PET-OMat-S (machine-learned potential) predicts that an aluminum-on-manganese substitution in MnCsAs (P4/nmm) (1/8 substitution) (remark: doubtful: the cell's symmetry or starting geometry may have kept it from a lower structure) has an energy of substitution of -0.58 eV. DFT-PBEsol gives SnRuMn2 (F-43m) (remark: doubtful) an average DOS within approximately ±0.2 eV of the Fermi level of 0.558 states/eV per atom, a mean magnitude of the group velocity on the Fermi surface of 1.883 10⁵ m/s, a spin polarization around the Fermi energy of 84.19 % and a largest single-site spin moment (m_max) of 3.177 μ_B. hybrid DFT (HSE06) gives the Bi2In3Ca(100) surface (C2/c) (10.6 Å slab) (remark: doubtful) an average DOS within approximately ±0.2 eV of the Fermi level of 0.365 states/eV per atom. r2SCAN+SOC gives the Ir2HfSc(110) surface (P4/mmm) (8.8 Å slab) an E_vac − EF of 4.27 eV. optB88-vdW gives SnPd (P6_3/mmc) (remark: doubtful: it includes the strain energy of another functional's geometry) an E_f of -0.32 eV/atom. DFT-PBEsol predicts that the BiSnAg(110) surface (I4mm) (11.9 Å slab) has an E_vac − EF of 4.12 eV. DFT-PBEsol gives a zinc-on-copper substitution in L10 CuAu (P4/mmm) (1/16 substitution) an average DOS within approximately ±0.4 eV of the Fermi level of 0.291 states/eV per atom. DFT (r2SCAN) predicts that Al4PtNi7 (Pm) has an atomic volume of 11.7 A^3/atom.